{"compound": "TiCu₄Te₄", "space_group": "P-43m", "method": "derived from a calculation of effective masses (r²SCAN on HSE06's structure, without spin-orbit coupling)", "conduction-band complexity factor": 10.4}
{"compound": "ScCuTe₂", "space_group": "P3m1", "method": "derived from a calculation of effective masses (r²SCAN on HSE06's structure, without spin-orbit coupling)", "conduction-band complexity factor": 4.9}